Computed values

According to RPBE on r²SCAN+rVV10 geometries, an orthorhombic (Pca2_1) HfO2(001) ferroelectric capacitor with Ti-terminated TiN(111) electrodes at zero bias (8 cation planes thick, rock-salt TiN strained to fit the film, abrupt single-domain model, polarization counted from cubic fluorite, with 1 O added for each outermost cation at its top interface, polarized away from the top interface) (remark: not checked against measurements) has an n-type Schottky barrier shift at the top interface with respect to the stoichiometric case of 0.38 eV.
At the TASK on r²SCAN+rVV10 geometries level, a shorted capacitor of polar (Pca21) Hf0.5Zr0.5O2 (111) between Rh(111) electrodes (6 cation planes thick, ordered alloy, fcc Rh strained to fit the film, abrupt single-domain model, polarization counted from cubic fluorite, with 1/2 O removed and 1/2 N added for each outermost cation at its top interface, polarized away from the top interface) (remark: not checked against measurements) shows an n-type Schottky barrier shift at the top interface with respect to the stoichiometric case of -0.23 eV.
According to LDA on r²SCAN+rVV10 geometries, the Pt(111)/w-Al0.67Sc0.33N(0001)/Pt(111) capacitor in short circuit (film 8 cation layers thick, zigzag-chain ordering of the rarer cation, fcc Pt coherently strained to the film, abrupt monodomain model, full Hf substitution of the outermost cation plane at the top interface, P pointing toward the bottom interface) (remark: not checked against measurements) has an n-type Schottky barrier shift at the top interface with respect to the stoichiometric case of 0.56 eV.